Computed values

[r2SCAN+rVV10 shifted to the HSE06 gap] GeO [Pmn21]: na(589 nm) = 2.75, refractive index n along [010] at λ = 589 nm = 2.46, n (E ∥ c, λ = 589 nm) = 2.85; vs observed: GeO (amorphous): refractive index 1.78